First-principles data

compound  method  remark  result
BaTiO₃/KNbO₃, pseudomorphic on BaTiO₃(001)  a dielectric-dependent hybrid + spin-orbit coupling  this method failed a lab check: barrier for electrons  ΔEc (second layer relative to the first layer) -0.376 eV
InAs₀.₅P₀.₂₅Sb₀.₂₅/In₀.₈₁₂₅Al₀.₁₈₇₅P₀.₅₆₂₅Sb₀.₄₃₇₅, pseudomorphic on InAs(001)  HSE06 + spin-orbit coupling  -  ΔEc (second layer relative to the first layer) 0.544 eV; ΔEv (first layer relative to the second layer) 0.097 eV; calculated band gap of the first layer 0.223 eV; calculated band gap of the second layer 0.864 eV